Computed values

| compound | symmetry | system | theory | remark | result |
|---|---|---|---|---|---|
| Hf₃NbCN₃ | No. 71 | - | rev-vdW-DF2 | - | electronic DOS in a window of about ±0.2 eV centered on the Fermi energy 0.286 states/eV per atom |
| La₃CoSn | No. 221 | (111) biaxial strain, ε = -1.6% | SevenNet-l3i5 (machine-learned potential) | - | energy relative to the unstrained structure 2.872 meV per atom; mean in-plane stress σ∥ (positive = tensile) -0.943 GPa |
| Ti₃TaIn₂ | No. 123 | - | HSE | doubtful: it includes the strain energy of another functional's geometry | formation energy -0.17 eV atom⁻¹ |
| Ta₃W | No. 123 | - | rSCAN | - | electronic DOS in a window of about ±0.2 eV centered on the Fermi energy 1.025 states/eV per atom; ⟨vF⟩ 5.925 10⁵ m/s |
| Rb₃P | No. 194 | - | HSE | - | calculated energy band gap 0.44 eV |
| Ca2V2O7 | C2/m | - | LDA | doubtful | electron effective mass 1.83 m0 |
| Sr3GeN3 | R-3 | - | GGA-PBEsol | - | V/N 18.5 Å^3/atom |
| In4AlAs2Bi3 | Imm2 | - | PET-OMAD-S (machine-learned potential) | - | formation energy -0.02 eV atom⁻¹ |